DFT results

Formula	System	Theory	Remark	Result
bare rutile TiO2(110)	reaction Hf(NMe2)4 → Hf(NMe2)3* + NMe2* (dissociative adsorption), 1.15 nm² cell	HSE06-D3(BJ)//r²SCAN+rVV10	not checked against measurements; charge probably enters the slab's conduction band, so it's sensitive to the k-mesh and method; sensitive to the slab's thickness	adsorption energy prior to reaction, negative for binding -2.81 eV
Cl-covered Si(001)-2×1	reaction Ge2H6(g) + Cl* → GeH3* + GeH3Cl(g) (exchange with a surface group; the two bonds swap partners) at a surface Ge atom next to Ge, 2.36 nm² cell	HSE06-D3(BJ)//r²SCAN+rVV10	not checked against measurements	adsorption energy prior to reaction, negative for binding -0.31 eV; reaction energy ΔE, separated reactants → separated products -0.39 eV; ΔE_rxn from the separated reactants to the adsorbed products, prior to desorption -0.36 eV